Calculated properties

We ran PBEsol+DMFT on CaF2-type CoSi₂ and found that its long-time d-shell moment in the paramagnet (maximum over sites) is 0.012 Bohr magnetons, its largest unscreened (instantaneous) d-shell local moment is 1.274 Bohr magnetons and its mass enhancement m*/m is 1.107.

When Cu2MoBr6 (R-3) (+2.4% biaxial strain in the (0001) plane, other dimensions held) is calculated with PBEsol+DMFT, the long-time d-shell moment in the paramagnet (maximum over sites) is 2.244 Bohr magnetons and the largest unscreened (instantaneous) d-shell local moment is 2.670 Bohr magnetons.

We ran PBEsol+DMFT on Ti₃Pt₂CoAl₃ (No. 189) and found that its long-time d-shell moment in the paramagnet (maximum over sites) is 0.336 Bohr magnetons, its largest unscreened (instantaneous) d-shell local moment is 1.592 Bohr magnetons and its mass enhancement m*/m is 1.292.

We ran PBEsol+DMFT on HfMoSi (No. 46) and found that its long-time d-shell moment in the paramagnet (maximum over sites) is 0.119 Bohr magnetons, its largest unscreened (instantaneous) d-shell local moment is 1.762 Bohr magnetons and its mass enhancement m*/m is 1.089.

When HfTi₂Ir₉ (No. 164) is calculated with PBEsol+DMFT, the long-time d-shell moment in the paramagnet (maximum over sites) is 0.044 Bohr magnetons, the largest unscreened (instantaneous) d-shell local moment is 1.562 Bohr magnetons and the mass enhancement m*/m is 1.010.

When HfTiGe2O8 (I-4) (at 2 GPa) is calculated with PBEsol+DMFT, the long-time d-shell moment in the paramagnet (maximum over sites) is 0.037 Bohr magnetons and the largest unscreened (instantaneous) d-shell local moment is 1.149 Bohr magnetons.

When Zr₄FePd (No. 123) is calculated with PBEsol+DMFT, the long-time d-shell moment in the paramagnet (maximum over sites) is 0.768 Bohr magnetons, the largest unscreened (instantaneous) d-shell local moment is 1.852 Bohr magnetons and the mass enhancement m*/m is 1.342.

When Ni₂Al₃ (No. 139) is calculated with PBEsol+DMFT, the long-time d-shell moment in the paramagnet (maximum over sites) is 0.019 Bohr magnetons, the largest unscreened (instantaneous) d-shell local moment is 0.927 Bohr magnetons and the mass enhancement m*/m is 1.101.

When LiNbOsSn (No. 216) is calculated with PBEsol+DMFT, the long-time d-shell moment in the paramagnet (maximum over sites) is 0.035 Bohr magnetons and the largest unscreened (instantaneous) d-shell local moment is 1.695 Bohr magnetons.

We ran PBEsol+DMFT on Nb₂GaSb₃ (No. 115) and found that its long-time d-shell moment in the paramagnet (maximum over sites) is 0.111 Bohr magnetons, its largest unscreened (instantaneous) d-shell local moment is 1.734 Bohr magnetons and its mass enhancement m*/m is 1.083.

When Mn3Si (Fm-3m) (-3.6% uniaxial strain along [001], other dimensions held) is calculated with PBEsol+DMFT, the long-time d-shell moment in the paramagnet (maximum over sites) is 2.018 Bohr magnetons and the largest unscreened (instantaneous) d-shell local moment is 2.566 Bohr magnetons.

When Y₃TiRu₄ (No. 123) is calculated with PBEsol+DMFT, the long-time d-shell moment in the paramagnet (maximum over sites) is 0.069 Bohr magnetons, the largest unscreened (instantaneous) d-shell local moment is 1.548 Bohr magnetons and the mass enhancement m*/m is 1.120.

We ran PBEsol+DMFT on TiIrCoAl (F-43m) (on the lattice of HfIrCoAl) and found that its long-time d-shell moment in the paramagnet (maximum over sites) is 0.858 Bohr magnetons, its largest unscreened (instantaneous) d-shell local moment is 1.577 Bohr magnetons and its mass enhancement m*/m is 2.659.

We ran PBEsol+DMFT on CrFe₄Cu (No. 216) and found that its long-time d-shell moment in the paramagnet (maximum over sites) is 3.856 Bohr magnetons and its largest unscreened (instantaneous) d-shell local moment is 4.045 Bohr magnetons.

When α-BiFeO₃ (-1% (10-10) biaxial strain) is calculated with PBEsol+DMFT, the long-time d-shell moment in the paramagnet (maximum over sites) is 4.682 Bohr magnetons and the largest unscreened (instantaneous) d-shell local moment is 4.711 Bohr magnetons.

When tetragonal VIr (+5.4% shear, axes [110] and [001]) is calculated with PBEsol+DMFT, the long-time d-shell moment in the paramagnet (maximum over sites) is 0.299 Bohr magnetons, the largest unscreened (instantaneous) d-shell local moment is 1.866 Bohr magnetons and the mass enhancement m*/m is 1.270.

We ran PBEsol+DMFT on Pb₂TiNbO₆ (No. 123) and found that its long-time d-shell moment in the paramagnet (maximum over sites) is 0.170 Bohr magnetons, its largest unscreened (instantaneous) d-shell local moment is 1.462 Bohr magnetons and its mass enhancement m*/m is 1.220.

When VTiCN (No. 160) (P = 5 GPa) is calculated with PBEsol+DMFT, the long-time d-shell moment in the paramagnet (maximum over sites) is 0.181 Bohr magnetons, the largest unscreened (instantaneous) d-shell local moment is 1.750 Bohr magnetons and the mass enhancement m*/m is 1.249.

We ran PBEsol+DMFT on CaCdCu₄O₆ (No. 25) and found that its long-time d-shell moment in the paramagnet (maximum over sites) is 0.829 Bohr magnetons and its largest unscreened (instantaneous) d-shell local moment is 0.934 Bohr magnetons.

When Co₂GaGe₂ (No. 164) is calculated with PBEsol+DMFT, the long-time d-shell moment in the paramagnet (maximum over sites) is 0.075 Bohr magnetons, the largest unscreened (instantaneous) d-shell local moment is 1.344 Bohr magnetons and the mass enhancement m*/m is 1.272.

When Fe₃PtN (No. 221) is calculated with PBEsol+DMFT, the long-time d-shell moment in the paramagnet (maximum over sites) is 2.058 Bohr magnetons and the largest unscreened (instantaneous) d-shell local moment is 2.519 Bohr magnetons.

We ran PBEsol+DMFT on IrRh (No. 166) and found that its long-time d-shell moment in the paramagnet (maximum over sites) is 0.105 Bohr magnetons, its largest unscreened (instantaneous) d-shell local moment is 1.294 Bohr magnetons and its mass enhancement m*/m is 1.101.

When Sc3Rh2Zn (P4/mmm) is calculated with PBEsol+DMFT, the long-time d-shell moment in the paramagnet (maximum over sites) is 0.018 Bohr magnetons, the largest unscreened (instantaneous) d-shell local moment is 1.185 Bohr magnetons and the mass enhancement m*/m is 1.030.

When YTi₂N₃ (No. 164) is calculated with PBEsol+DMFT, the long-time d-shell moment in the paramagnet (maximum over sites) is 0.088 Bohr magnetons, the largest unscreened (instantaneous) d-shell local moment is 1.395 Bohr magnetons and the mass enhancement m*/m is 1.158.